First-principles data

| crystal | space group | case | functional | remark | result |
|---|---|---|---|---|---|
| ScZr2Co | - | thin (100)-oriented layer, thickness ≈ 9 Å, indices referred to the ordered cell, Ni substituted for the outermost Co | HSE | - | theoretical band gap 0.00 eV |
| tetragonal LaSc2Al2(100) | P4/mbm, No. 127 | d_slab = 12.8 Å | SevenNet-l3i5 (machine-learned potential) | - | surface energy 1.14 J/m2 |
| V4SiSb2 | I4/mcm | (101) surface, 8.4 Å film | WC | doubtful: it includes the strain energy of another functional's geometry | surface energy 1.75 J/m2 |
| triclinic SnSi6C4Ge3 | P1, No. 1 | substitutional B impurity at the Si site (site 1 of 6), 1 out of 18 | r2SCAN+SOC | - | density of states within about 0.4 eV of the Fermi level 0.108 states/eV per atom |
| orthorhombic BaMgAg(001) | Pnma, No. 62 | d_slab = 17.9 Å | HSE | - | theoretical band gap 0.00 eV |
| Ti3FeN | Cmcm | (110) surface, 11.4 Å film | HSE | - | work function 3.00 eV |
| hexagonal CaAuP | P6_3/mmc, No. 194 | substitutional Sn impurity at the P site, 1 out of 8 | r2SCAN0 | - | theoretical gap between filled and empty levels 0.000 eV |
| TiNbNi2Zn2 | - | thin (10-10)-oriented layer, thickness ≈ 15 Å | GGA-PBEsol | - | work function 4.88 eV |